DFT results

In2ZrCl6 (space group C2/m), (001) surface, 22.9 Å film by SOGGA => ionization potential 6.6 eV
MoV2Nb8(100) (space group C2/m), 15.1-Å-thick slab by HSE06 => work function 4.1 eV